Simulation summary

r²SCAN+rVV10 gives ZrO$_2$:Ho (Pca2₁, 12.5% cation-site substitution, 3.12% of O sites vacant for charge balance) (no applied stress, one SQS realization with cell contents Zr$_{28}$Ho$_4$O$_{62}$) (remark: a more distorted form of the stress-free polar phase is lower) an effective coordination number (ECN) of Ho of 6.8, an average length of bonds to Ho of 2.297 angstrom, an effective coordination number (ECN) of Zr of 6.5, an average length of bonds to Zr of 2.137 angstrom, an effective coordination number (ECN) of O of 3.3 and an average length of bonds to O of 2.149 angstrom. r²SCAN+rVV10 predicts that orthorhombic antipolar Hf$_{0.5}$Zr$_{0.5}$O$_2$ (space group No. 61, Pbca) containing holmium on 18.8% of its cation sites and charge-balancing oxygen vacancies on 4.69% of its O sites (no applied stress, one SQS realization with cell contents Hf$_{13}$Zr$_{13}$Ho$_6$O$_{61}$) (remark: the antipolar phase is strongly distorted; a more distorted form of the stress-free antipolar phase is lower) has an effective coordination number (ECN) of Ho of 6.6, an average length of bonds to Ho of 2.291 angstrom, an effective coordination number (ECN) of Hf of 6.5, an average length of bonds to Hf of 2.128 angstrom, an effective coordination number (ECN) of Zr of 6.6 and an average length of bonds to Zr of 2.141 angstrom.